First-principles data

With LAK on r²SCAN geometries, we obtain for an In atom (neighbours O at 2.07, 2.10, 2.11, 2.16 and 2.17 Å; nearest metal Zn at 3.01 Å; 4.92 Å from the defect) at an O vacancy (charge +1; the missing O was bonded to 2 In and 1 Ga; nearest metals Ga at 1.7 Å, In at 1.9 Å, In at 2.4 Å, Zn at 3.2 Å and Zn at 3.3 Å) in amorphous InGaZnO4 (cooled at 3 K/ps) (remark: a learned potential made the glass; this form is never the stable one in HSE06) an atomic s spin population ρs in the PAW sphere of 0.001 electrons, an on-site p spin magnetisation within the PAW radius of 0.003 electrons and an on-site d spin population (PAW sphere) of 0.002 electrons.